Cd3Be2S5 (#44) / PET-OMat-S (machine-learned potential) / shear modulus (Hill average): 28.28 GPa / Young's modulus (Hill average): 74.08 GPa / Poisson's ratio (Hill average): 0.310 / longitudinal speed of sound in a polycrystal: 4.987 km/s / transverse speed of sound in a polycrystal: 2.618 km/s / elastic Debye temperature: 317.2 K
Ca4SeTe3 (Cmmm) / PET-MAD-S 1.6 (machine-learned potential) / lowest optical phonon at the zone centre (negative if imaginary): 60.50 cm⁻¹
Sr2HfMoO6 (#225), lattice fixed to that of Ba2HfMoO6 / r2SCAN+rVV10 / computed band gap: 0.0 eV
BaSrZn2Sn2 (#164) / r²SCAN / volume: 30 Å³/atom
CsTl2NbSe4 (I-42m) / PET-OMAD-S (machine-learned potential) / formation energy: -0.7 eV/atom
Ta5Cr3 (P4/mmm) / PET-OMat-S (machine-learned potential) / lowest optical phonon at the zone centre (negative if imaginary): 38.68 cm⁻¹
Ba2SrZr2TiO9 (#164), lattice fixed to that of Ba2SrZr2PbO9 / evGW@r2SCAN / computed smallest direct gap: 5.031 eV
NiPt (#10), +3% axial strain along [001] at fixed cross-section / PBEsol / net magnetic moment: 0.5 μB/atom; vs observed: unstrained NiPt (disordered, Fm-3m): saturation moment per atom 0.25 μB (disordered, vibrating sample magnetometer)
LaFe2CoC (#123) / SevenNet-l3i5 (machine-learned potential) / lowest optical phonon at the zone centre (negative if imaginary): -83.89 cm⁻¹
Ir2Ga5 (C2/c), -2% uniaxial strain along [010] / r2SCAN+SOC / density of states within about 0.4 eV of the Fermi level: 0.173 states/eV per atom
KNbS3 (#38), -2.4% axial strain in the [001] direction / PBEsol / volume: 23 Å³/atom
Se (#20), -2% axial strain in the [010] direction / TASK / computed band gap: 1.5 eV; vs observed: unstrained Se (P3121): band gap 1.74 eV
CSe2 (P42/mnm) / HSE06+D3 / density: 2.650 g/cm³ / mean distance to the nearest neighbour: 1.686 Å / lattice constant a: 5.769 Å / lattice constant c: 6.401 Å / mean distance from the Se site to its first shell of neighbours: 1.686 Å
La4Pt3Zn (Pmm2) / PET-OMat-S (machine-learned potential) (remark: without LO-TO splitting) / highest zone-center phonon frequency: 152 cm-1
Hf2Zr4RuSn2 (Amm2) / HSE06 / computed band gap: 0.0 eV
Ti4MoIr3 (#139), lattice fixed to that of Hf4MoIr3 / PET-OMat-S (machine-learned potential) / shear modulus (Hill average): 50.41 GPa / Young's modulus (Hill average): 131.6 GPa / elastic constant C11: 184.7 GPa / elastic constant C12: 78.89 GPa / elastic constant C13: 66.14 GPa / elastic constant C33: 223.2 GPa